Calculated properties

1. tetragonal SrTiO3 in I4/mcm, N on O's site, site 4a at 0 0 0.25: r2SCAN with HSE06 band edges (remark: By its imaginary polar vibration the perfect crystal would distort at 0 K, and these numbers are for the undistorted form) trap level E$_t$ − E$_v$ (3+/2+) 1.11 eV, trap depth E$_c$ − E$_t$ (3+/2+) 2.27 eV
2. Sr3CaO4 in Cmmm, La on Sr's site, site 4f at 0.25 0.25 0.5: hybrid DFT (HSE06) trap level E$_t$ − E$_v$ (1+/0) 4.79 eV, donor ionization energy (1+/0) 0.02 eV
3. monoclinic hafnium oxide, complex formed by Ba at the Hf position and Ba at the Hf position (Ba$_{\mathrm{Hf}}$–Ba$_{\mathrm{Hf}}$): DFT (r2SCAN) (remark: Ba_Hf–Ba_Hf(-2) has rearranged away from the named sites) trap level E$_t$ − E$_v$ (0/2−) 1.01 eV, trap level E$_t$ − E$_v$ (2−/4−) 1.28 eV
4. beta-gallium oxide, complex formed by H in an interstitial position and Cl at the O position (H$_{\mathrm{i}}$–Cl$_{\mathrm{O}}$): PBE0 trap level E$_t$ − E$_v$ (2+/0) 4.52 eV
5. Ca$_3$AlP$_3$ in #62, H in an interstitial position (H$_{\mathrm{i}}$): r2SCAN with HSE06 band edges trap level E$_t$ − E$_v$ (1+/1−) 1.13 eV, trap depth E$_c$ − E$_t$ (1+/1−) 0.43 eV
6. KNa$_2$BO$_3$ in #59, Pm at the Na position (Pm$_{\mathrm{Na}}$): DD-RSH-CAM (remark: further charges may be stable; 4f levels left out) trap level E$_t$ − E$_v$ (2+/1+) 5.66 eV, trap depth E$_c$ − E$_t$ (2+/1+) 1.91 eV, trap level E$_t$ − E$_v$ (1+/0) 6.70 eV, donor ionization energy (1+/0) 0.87 eV
7. MgO in Fm-3m, vacancy of Mg next to interstitial H: DFT (r2SCAN) acceptor ionization energy (0/1−) 0.25 eV, trap level E$_t$ − E$_v$ (1−/3−) 5.72 eV
8. NaCuZrS$_3$ in #63, Mg at the Cu position (Mg$_{\mathrm{Cu}}$): r2SCAN with HSE06 band edges (remark: further charges may be stable) trap level E$_t$ − E$_v$ (1+/0) 1.31 eV, donor ionization energy (1+/0) 0.09 eV
9. strontium scandate in #62, F at the O position (F$_{\mathrm{O}}$), on the 4c site with fractional coordinates (0.38, 0.25, 0.52): hybrid DFT (HSE06) (remark: further charges may be stable) trap level E$_t$ − E$_v$ (1+/0) 5.12 eV, donor ionization energy (1+/0) 0.04 eV
10. Zn$_4$P$_6$ON$_{12}$ in #217, C at the O position (C$_{\mathrm{O}}$): hybrid DFT (HSE06) trap level E$_t$ − E$_v$ (1+/0) 0.68 eV, donor ionization energy (1+/0) 3.96 eV, acceptor ionization energy (0/1−) 1.63 eV, trap depth E$_c$ − E$_t$ (0/1−) 3.01 eV, trap level E$_t$ − E$_v$ (1−/2−) 2.74 eV, trap depth E$_c$ − E$_t$ (1−/2−) 1.90 eV
11. ilmenite magnesium titanate, O vacancy (V$_{\mathrm{O}}$): DD-RSH-CAM (remark: further charges may be stable) trap level E$_t$ − E$_v$ (2+/1+) 4.54 eV, trap depth E$_c$ − E$_t$ (2+/1+) 2.24 eV, trap level E$_t$ − E$_v$ (1+/0) 5.03 eV, donor ionization energy (1+/0) 1.74 eV
12. SrBe2N2 in I4/mcm, Li on Sr's site: DD-RSH-CAM (remark: further charges may be stable) acceptor ionization energy (0/1−) 0.89 eV, trap depth E$_c$ − E$_t$ (0/1−) 2.95 eV
13. anti-Ruddlesden–Popper Ca$_4$Bi$_2$O, Bi antisite on the O site (Bi$_{\mathrm{O}}$): hybrid DFT (HSE06) acceptor ionization energy (0/1−) 1.02 eV, trap depth E$_c$ − E$_t$ (0/1−) 0.40 eV
14. Na2Ca3B5O8(SO4)2(OH)2Cl in C2/c, Si on B's site, site 8f at 0.17 0.01 0.82: hybrid DFT (HSE06) trap level E$_t$ − E$_v$ (1+/1−) 5.67 eV, trap depth E$_c$ − E$_t$ (1+/1−) 1.84 eV
15. SrCa2BiN in P4/mmm, interstitial H: r2SCAN+rVV10 with HSE06 band edges (remark: further charges may be stable) trap level E$_t$ − E$_v$ (1+/1−) 0.75 eV, trap depth E$_c$ − E$_t$ (1+/1−) 0.08 eV
16. Mg3WO6 in R-3, C on O's site, site 18f at 0.02 0.19 0.89: hybrid DFT (HSE06) (remark: further charges may be stable) trap level E$_t$ − E$_v$ (4+/1+) 3.01 eV, trap depth E$_c$ − E$_t$ (4+/1+) 1.79 eV, trap level E$_t$ − E$_v$ (1+/0) 3.33 eV, donor ionization energy (1+/0) 1.48 eV, trap level E$_t$ − E$_v$ (0/2−) 3.46 eV, trap depth E$_c$ − E$_t$ (0/2−) 1.35 eV